Calculated properties

rhombohedral NbV₂MoO₆ (R3, no. 146), point defect Zr(Nb), substituted fraction x = 1/4
functional: PBE+D2
remark: doubtful
total spin moment per cell: 11 μ_B
max. atomic spin moment ms: 1.378 μ_B